At the LAK on r2SCAN geometries level, an O atom (bonded to 3 In at 2.09 to 2.14 Å) in low-density a-InGaZnO4 model with ρ = 4.75 g·cm⁻³ (sample 8, generated by quenching, no defect introduced) (remark: such values missed their lab check; a learned potential made the glass) shows a C_Q(¹⁷O) of 4.96 MHz.
At the LAK on r2SCAN geometries level, an O atom (bonded to 2 In and 1 Zn; 2.77 Å from the defect) at an O vacancy holding two H (charge +2; as one H on metal and a hydroxyl; the missing O was bonded to 4 In; nearest metals In at 2.0 Å, In at 2.1 Å, In at 2.4 Å, In at 2.6 Å and In at 3.5 Å) in amorphous In-Zn mixed oxide with a molar In-to-Zn ratio of 1:1 (remark: such values missed their lab check; a learned potential made the glass) shows a C_Q(¹⁷O) of 4.37 MHz.
At the HSE06 on r2SCAN geometries level, an O atom (neighbours In at 2.10 Å (which has 5 O), In at 2.10 Å (5 O), In at 2.10 Å (5 O); 3.16 Å from the defect) at an O vacancy (charge +2; the missing O was bonded to 3 In; nearest metals In at 2.1 Å, In at 2.1 Å, In at 2.3 Å, In at 3.5 Å and In at 3.6 Å) in In2O3 with an amorphous structure (remark: such values missed their lab check; a learned potential made the glass; includes a lasting rearrangement of the glass) shows a C_Q(¹⁷O) of 6.50 MHz and an EFG tensor asymmetry of 0.29.
At the LAK on r2SCAN geometries level, an O atom (bonded to 1 In and 2 Ga; 2.59 Å from the defect) at interstitial H (charge -1; as a hydroxyl; nearest metals Ga at 2.4 Å, Ga at 2.5 Å, Ga at 2.5 Å, Ga at 2.7 Å and In at 3.3 Å) in amorphous In-Ga-Zn oxide (In:Ga:Zn = 1:3:2) (remark: such values missed their lab check; a learned potential made the glass; it may ionize in a larger cell; metals trap two of the electrons, and in HSE06 such forms are almost never as stable as charge +1) shows a C_Q(¹⁷O) of 5.04 MHz.
According to HSE06 on r2SCAN geometries, an O atom (bonded to 2 In and 2 Zn; 2.96 Å from the defect) at interstitial H (charge -1; as H on metal; nearest metals Zn at 1.6 Å, Zn at 1.9 Å, In at 2.9 Å, Zn at 3.0 Å and Zn at 3.0 Å) in amorphous In-Zn mixed oxide with a molar In-to-Zn ratio of 1:3 (remark: such values missed their lab check; a learned potential made the glass; usually not the lowest form at this charge) has a C_Q(¹⁷O) of -1.98 MHz.
At the HSE06 on r2SCAN geometries level, an O atom (bonded to 3 Ga; 2.48 Å from the defect) at interstitial H (charge -1; as a hydroxyl; nearest metals Ga at 2.4 Å, Ga at 2.4 Å, Ga at 2.8 Å, Ga at 3.0 Å and Ga at 3.3 Å) in Ga2O3 with an amorphous structure (remark: such values missed their lab check; a learned potential made the glass; metals trap two of the electrons, and in HSE06 such forms are almost never as stable as charge +1; includes a lasting rearrangement of the glass) shows a C_Q(¹⁷O) of 5.07 MHz.
At the LAK on r2SCAN geometries level, an O atom (bonded to 2 In and 1 Ga at 1.84 to 2.13 Å) in amorphous In-Ga mixed oxide with a molar In-to-Ga ratio of 3:1 (sample 1, generated by quenching, no defect introduced) (remark: such values missed their lab check; a learned potential made the glass) shows a C_Q(¹⁷O) of 3.64 MHz.
According to r2SCAN, an O atom (bonded to 1 Ga and 2 Zn at 1.81 to 1.98 Å) in amorphous Ga-Zn mixed oxide with a molar Ga-to-Zn ratio of 1:2 (sample 1, generated by quenching, no defect introduced) (remark: such values missed their lab check; a learned potential made the glass; the sign means little, as η is near 1) has a C_Q(¹⁷O) of 4.17 MHz and an EFG tensor asymmetry of 0.92.
According to r2SCAN, an O atom (bonded to 4 In; 3.53 Å from the defect) at an O vacancy holding two H (charge +2; as one H on metal and a hydroxyl; the missing O was bonded to 2 In, 1 Ga and 1 Zn; nearest metals In at 2.1 Å, Zn at 2.2 Å, In at 2.2 Å, Ga at 2.4 Å and Ga at 3.7 Å) in a-InGaZnO (In:Ga:Zn = 10:1:1) (remark: such values missed their lab check; a learned potential made the glass) has a C_Q(¹⁷O) of 2.82 MHz and an EFG tensor asymmetry of 0.44.
According to HSE06 on r2SCAN geometries, an O atom (bonded to 1 In and 2 Ga; 3.16 Å from the defect) at an O vacancy holding two H (charge 0; as two H on metals; the missing O was bonded to 2 In and 2 Ga; nearest metals Ga at 1.7 Å, Ga at 2.2 Å, In at 2.4 Å, In at 2.4 Å and Zn at 3.6 Å) in amorphous In-Ga-Zn oxide (In:Ga:Zn = 4:2:3) (remark: such values missed their lab check; a learned potential made the glass) has a C_Q(¹⁷O) of 6.21 MHz.
According to r2SCAN, an O atom (bonded to 1 In, 1 Ga and 2 Zn; 3.23 Å from the defect) at an O vacancy holding one H (charge +1; as H on metal; the missing O was bonded to 1 In and 3 Zn; nearest metals Zn at 1.9 Å, Zn at 1.9 Å, Zn at 1.9 Å, In at 2.4 Å and Zn at 3.4 Å) in a-InGaZnO (In:Ga:Zn = 1:1:4) (remark: such values missed their lab check; a learned potential made the glass) has a C_Q(¹⁷O) of 4.30 MHz and an EFG tensor asymmetry of 0.29.
At the LAK on r2SCAN geometries level, an O atom (bonded to 4 In; 2.92 Å from the defect) at interstitial H (charge -1; as H on metal; nearest metals In at 1.9 Å, In at 2.0 Å, Ga at 2.6 Å, Ga at 3.1 Å and In at 3.1 Å) in a-InGaZnO (In:Ga:Zn = 2:2:1) (remark: such values missed their lab check; a learned potential made the glass; usually not the lowest form at this charge) shows a C_Q(¹⁷O) of 2.32 MHz.
At the r2SCAN with semicore states level, an O atom (bonded to 3 In and 1 Ga at 1.88 to 2.37 Å) in a-InGaZnO (In:Ga:Zn = 2:3:1) (sample 2, generated by quenching, no defect introduced) (remark: such values missed their lab check; a learned potential made the glass) shows a C_Q(¹⁷O) of -2.50 MHz.
According to HSE06 on r2SCAN geometries, an O atom (bonded to 3 Ga at 1.83 to 2.00 Å) in amorphous Ga-Zn mixed oxide with a molar Ga-to-Zn ratio of 1:1 (sample 1, generated by quenching, no defect introduced) (remark: such values missed their lab check; a learned potential made the glass) has a C_Q(¹⁷O) of 5.96 MHz.
According to LAK on r2SCAN geometries, an O atom (neighbours Zn at 1.89 Å (which has 4 O), Zn at 1.99 Å (5 O), In at 2.15 Å (5 O), In at 2.39 Å (4 O); 3.57 Å from the defect) at an O vacancy (charge 0; the missing O was bonded to 2 In and 1 Ga; nearest metals In at 1.7 Å, In at 1.9 Å, Ga at 2.3 Å, In at 3.3 Å and In at 3.7 Å) in a-InGaZnO (In:Ga:Zn = 3:1:2) (remark: such values missed their lab check; a learned potential made the glass; it may ionize in a larger cell) has a C_Q(¹⁷O) of 1.85 MHz and an EFG tensor asymmetry of 0.82.
According to LAK on r2SCAN geometries, an O atom (bonded to 2 Ga and 2 Zn; 3.19 Å from the defect) at interstitial H (charge +1; as a hydroxyl; nearest metals Zn at 2.4 Å, Ga at 2.6 Å, Ga at 2.6 Å, Zn at 2.8 Å and Zn at 2.8 Å) in amorphous Ga-Zn mixed oxide with a molar Ga-to-Zn ratio of 5:1 (remark: such values missed their lab check; a learned potential made the glass) has a C_Q(¹⁷O) of 3.30 MHz.
According to HSE06 on r2SCAN geometries, an O atom (bonded to 4 Zn at 1.92 to 2.03 Å) in a-InGaZnO (In:Ga:Zn = 5:1:3) (sample 4, generated by quenching, no defect introduced) (remark: such values missed their lab check; a learned potential made the glass) has a C_Q(¹⁷O) of 1.71 MHz.
At the LAK on r2SCAN geometries level, an O atom (bonded to 2 Ga and 1 Zn at 1.83 to 1.96 Å) in a-InGaZnO (In:Ga:Zn = 1:3:6) (sample 1, generated by quenching, no defect introduced) (remark: such values missed their lab check; a learned potential made the glass) shows a C_Q(¹⁷O) of 5.84 MHz.
At the r2SCAN level, an O atom (bonded to 1 In and 2 Zn; to 2 In and 2 Zn without the defect; 3.18 Å from the defect) at an O vacancy (charge 0; the missing O was bonded to 2 In and 2 Zn; nearest metals In at 1.3 Å, In at 1.8 Å, Zn at 2.3 Å, Zn at 2.7 Å and Ga at 3.5 Å) in amorphous In-Ga-Zn oxide (In:Ga:Zn = 2:1:1) (remark: such values missed their lab check; a learned potential made the glass; includes a lasting rearrangement of the glass; the sign means little, as η is near 1) shows a C_Q(¹⁷O) of 2.96 MHz and an EFG tensor asymmetry of 0.96.
At the LAK on r2SCAN geometries level, an O atom (bonded to 1 In and 3 Zn; 3.16 Å from the defect) at interstitial H (charge +1; as a hydroxyl; nearest metals Zn at 2.5 Å, Zn at 2.5 Å, Zn at 2.5 Å, Zn at 2.6 Å and Zn at 2.7 Å) in amorphous In-Zn mixed oxide with a molar In-to-Zn ratio of 1:5 (remark: such values missed their lab check; a learned potential made the glass) shows a C_Q(¹⁷O) of -1.87 MHz.
According to LAK on r2SCAN geometries, an O atom (bonded to 2 In and 2 Ga at 1.89 to 2.28 Å) in a-InGaZnO (In:Ga:Zn = 3:1:1) (sample 4, generated by quenching, no defect introduced) (remark: such values missed their lab check; a learned potential made the glass) has a C_Q(¹⁷O) of 1.66 MHz.
According to r2SCAN, an O atom (bonded to 2 In and 2 Zn; 3.60 Å from the defect) at interstitial H (charge -1; as a hydroxyl; nearest metals Zn at 2.3 Å, Zn at 2.4 Å, In at 2.5 Å, Ga at 2.6 Å and Ga at 2.8 Å) in a-InGaZnO (In:Ga:Zn = 1:1:2) (remark: such values missed their lab check; a learned potential made the glass; it may ionize in a larger cell; metals trap two of the electrons, and in HSE06 such forms are almost never as stable as charge +1) has a C_Q(¹⁷O) of -2.10 MHz and an EFG tensor asymmetry of 0.82.
At the r2SCAN with semicore states level, an O atom (bonded to 1 In and 3 Zn at 1.98 to 2.11 Å) in a-InGaZnO (In:Ga:Zn = 2:1:2) (sample 4, generated by quenching, no defect introduced) (remark: such values missed their lab check; a learned potential made the glass) shows a C_Q(¹⁷O) of -3.89 MHz.
At the HSE06 on r2SCAN geometries level, an O atom (bonded to 3 In at 2.03 to 2.20 Å) in a-InGaZnO (In:Ga:Zn = 4:1:1) (sample 3, generated by quenching, no defect introduced) (remark: such values missed their lab check; a learned potential made the glass) shows a C_Q(¹⁷O) of 5.14 MHz.
According to HSE06 on r2SCAN geometries, an O atom (bonded to 4 Zn; 3.90 Å from the defect) at an O vacancy (charge 0; the missing O was bonded to 4 Zn; nearest metals Zn at 1.5 Å, Zn at 1.6 Å, Zn at 2.3 Å, Zn at 2.4 Å and Zn at 3.6 Å) in amorphous Ga-Zn oxide (Ga:Zn = 1:5) (remark: such values missed their lab check; a learned potential made the glass) has a C_Q(¹⁷O) of -1.99 MHz.
At the HSE06 on r2SCAN geometries level, an O atom (bonded to 1 Ga and 3 Zn; 3.53 Å from the defect) at an O vacancy (charge +2; the missing O was bonded to 1 In, 2 Ga and 1 Zn; nearest metals Ga at 2.4 Å, Zn at 2.5 Å, In at 2.5 Å, Ga at 2.8 Å and Ga at 3.6 Å) in a-InGaZnO (In:Ga:Zn = 1:2:1) (remark: such values missed their lab check; a learned potential made the glass) shows a C_Q(¹⁷O) of -3.10 MHz.
At the r2SCAN level, an O atom (bonded to 3 Ga; 3.98 Å from the defect) at an O vacancy (charge 0; the missing O was bonded to 3 Ga; nearest metals Ga at 1.4 Å, Ga at 1.6 Å, Ga at 2.3 Å, Zn at 3.2 Å and Ga at 3.3 Å) in amorphous Ga-Zn oxide (Ga:Zn = 2:1) (remark: such values missed their lab check; a learned potential made the glass) shows a C_Q(¹⁷O) of 5.72 MHz and an EFG tensor asymmetry of 0.31.
At the r2SCAN level, an O atom (bonded to 1 In, 1 Ga and 1 Zn at 1.84 to 2.07 Å) (the lower in coupling of 2 such) in a-InGaZnO (In:Ga:Zn = 1:4:1) (sample 1, generated by quenching, no defect introduced) (remark: such values missed their lab check; a learned potential made the glass) shows a C_Q(¹⁷O) of 3.16 MHz and an EFG tensor asymmetry of 0.70.